Simulation summary

HSE06@PBE predicts that Mg2Cd3HgTe6 (C2) has a calculated band gap of 1.57 eV.
DFT (LDA) gives calcium iodide(001) surface (Pnnm) (thickness t = 6.8 Å) a surface energy of 0.41 J/m².
MACE-MPA-0+D3(BJ) (machine-learned potential) predicts that InGa₃SeS₃ (P3m1) has a volume of 24.0 Å³ per atom.
r2SCAN+D4 gives an antimony atom occupying a selenium lattice site in beta-indium monoselenide (P6₃/mmc) (1/16 substitution) (remark: doubtful: the moment doesn't fit the electron count, so bands are partly filled on this k-mesh) a net spin moment of the cell of 0.778 μB and a largest spin moment on one atom of 0.110 μB.
HSEsol gives BiSb₃Te₆ (Cm) a calculated gap between filled and empty levels of 0.196 eV.
DFT-r2SCAN predicts that Ti₂ZrCN₂(110) surface (I4mm) (thickness t = 6.5 Å) (remark: doubtful) has a density of states within about 0.2 eV of the Fermi level of 0.285 states/eV per atom.
DFT-PBEsol gives Pt₂AuAg(010) surface (C2/m) (thickness t = 8.4 Å) a mean distance to the nearest neighbour of 2.693 Å, a distance between the film's outermost nuclei of 7.134 Å and a shortest distance between two atoms of 2.616 Å.
PBE+D3(BJ) gives a two-dimensional (2D) nanosheet of InGa₃Se₂S₂ (Pm) (2 monolayers) a mean distance to the nearest neighbour of 2.421 Å, a height between the outermost atoms of 13.26 Å and a mean spacing of the layers of 7.991 Å.
DFT-PBEsol gives a neutral indium monovacancy (6-fold site) in InGaO₃ (Cm) (30 atoms per supercell, pure elements as reference) a formation energy of 8.73 eV.
DFT-PBE gives barium carbonate(112̄0) surface (R3m) (thickness t = 8.1 Å) an ionization potential of 5.01 eV.
rev-vdW-DF2 predicts that a two-dimensional (2D) nanosheet of NbHfSe₂Te₂ (P2/m) (2 monolayers) has a density of states within about 0.2 eV of the Fermi level of 0.563 states/eV per atom.
HSE06@PBE predicts that Al₃PSb₂ (Cm) has a calculated widest gap near the Fermi level of 1.512 eV and a calculated gap between filled and empty levels of 1.512 eV.